Computed values

crystal & theory & remark & reaction energy (each species adsorbed separately) [eV] \\
\hline
the reaction MoI2* → MoI* + I* on Mo(110) & r²SCAN+rVV10//rev-vdW-DF2 & this method puts whole depositions too far uphill; a bond is so stretched that an adsorbate may be little more than its pieces & -0.08 \\
SiF2* → SiF* + F* on Ru(0001) & r²SCAN+rVV10//rev-vdW-DF2 & not checked against measurements & 0.52 \\